{"formula": "V1 W3(010) surface", "sg": "Cmmm", "case": "8.9 Å film", "xc": "r²SCAN", "density of states within about 0.2 eV of the Fermi level [states/eV per atom]": 0.766}
{"formula": "2H-SnS₂", "case": "two-dimensional (2D) nanosheet, 3 layers", "experimental value": "bulk SnS2 (CdI2 type, P-3m1): smallest direct gap = 2.88 eV (single crystal, forbidden direct transitions, optical absorption)", "xc": "r²SCAN+D3(BJ)", "calculated smallest direct gap [eV]": 2.061}
{"formula": "Bi2 Sb2 Se1 Te5", "sg": "Cm", "xc": "PBE+D3(BJ)", "lattice constant a [Å]": 7.427, "lattice constant b [Å]": 4.288, "lattice constant c [Å]": 19.94}
{"formula": "L12 FeNi₃(111) surface", "sg": "Pm3̄m", "case": "6.0 Å film", "xc": "r²SCAN", "largest spin moment on one atom [μB]": 3.207}
{"formula": "beta-GaS", "case": "two-dimensional (2D) nanosheet, 1 layer", "xc": "r²SCAN+D3(BJ)", "mean electron mass [electron masses]": 0.52}
{"formula": "C1 Si1(112̄0) surface", "sg": "P3m1", "case": "4.6 Å film", "experimental value": "bulk C1 Si1 (hexagonal, P63mc): band gap = 3.0 eV (293 K)", "xc": "HSE", "calculated band gap [eV]": 0.00}
{"formula": "Li2 Nb1 O6 Ta1", "sg": "R3", "case": "neutral Li self-interstitial, 40-atom cell, from the pure elements", "xc": "SCAN", "remark": "doubtful: it includes the strain energy of another functional's geometry", "defect formation energy [eV]": -0.32}
{"formula": "Ge2 Sb6 Sn1 Te12", "case": "two-dimensional (2D) nanosheet", "xc": "GGA-PBEsol", "calculated band gap [eV]": 0.68}
{"formula": "SnGeSe4", "sg": "P2/m", "case": "sheet, 1 layer", "xc": "LDA", "remark": "doubtful: it includes the strain energy of another functional's geometry", "energy of formation [eV per atom]": -0.17}
{"formula": "Ge3 Si5", "sg": "P3m1", "case": "Sb-for-Si substitution (site 3 of 5), 1 in 20", "xc": "GGA-PBEsol", "lattice constant a [Å]": 3.925, "lattice constant c [Å]": 12.87, "mean distance from the doped site to its 4 nearest neighbours [Å]": 2.595, "change in volume per atom [%]": 1.771}
{"formula": "O4 V1 W1", "sg": "P2₁", "xc": "SCAN", "remark": "doubtful: it includes the strain energy of another functional's geometry", "energy of formation [eV per atom]": -2.36}
{"formula": "Al9 Au1 Ca1 Co1", "sg": "P6̄m2", "xc": "GGA-PBEsol", "lattice constant a [Å]": 8.042, "lattice constant c [Å]": 3.876}
{"formula": "Al2 C3 Hf5", "sg": "R3̄m", "xc": "GGA-PBE", "lattice constant a [Å]": 3.284, "lattice constant c [Å]": 51.10}
{"formula": "C3 Hf2 N3 Ti4", "sg": "C2", "case": "S-for-N substitution (site 2 of 3), 1 in 9", "xc": "r²SCAN", "density of states within about 0.4 eV of the Fermi level [states/eV per atom]": 0.303}
{"formula": "BaSbBr", "sg": "Fdd2", "xc": "PET-OMat-S+D3(BJ) (machine-learned potential)", "energy of formation [eV per atom]": -1.08}
{"formula": "Ag1 F4 H2 Li1", "sg": "P2/m", "xc": "HSE06@PBE", "calculated band gap [eV]": 4.51}
{"formula": "Cd2ZnTe3", "sg": "P3m1", "case": "(11-20) surface, 9.1 Å film", "xc": "PET-MAD-S 1.6+D3(BJ) (machine-learned potential)", "surface energy [J/m²]": 0.39}
{"formula": "Cd1 Se3 Zn2(010) surface", "sg": "Imm2", "case": "6.2 Å film", "xc": "MACE-MPA-0 (machine-learned potential)", "surface energy [J/m²]": 0.33}
{"formula": "Ga1 In1 O3(112̄0) surface", "sg": "R3c", "case": "10.5 Å film", "xc": "GGA-PBEsol", "mean distance to the nearest neighbour [Å]": 1.940, "distance between the film's outermost nuclei [Å]": 9.715, "shortest distance between two atoms [Å]": 1.832}
{"formula": "Br6 Cs2 Pt1", "case": "(110) surface slab, about 8 Å thick", "xc": "HSE", "calculated smallest direct gap [eV]": 2.758}
{"formula": "Al2 Ga1 In1 N4", "sg": "P3m1", "case": "Mg-for-In substitution, 1 in 4", "xc": "MACE-MPA-0 (machine-learned potential)", "substitution energy [eV]": -1.45}
{"formula": "zinc-blende SiGe", "sg": "F-43m", "case": "neutral Si vacancy, 54-atom cell", "xc": "LDA", "remark": "doubtful", "net spin moment of the cell [μB]": 0.245, "largest spin moment on one atom [μB]": 0.035}
{"formula": "Ca1 Sb2 Zn2(101̄1) surface", "sg": "P3̄m1", "case": "6.9 Å film", "xc": "GGA-PBE", "ionization potential [eV]": 4.26}
{"formula": "Mo1 W4(0001) surface", "sg": "R3̄m", "case": "13.7 Å film", "xc": "GGA-PBEsol", "work function [eV]": 4.30}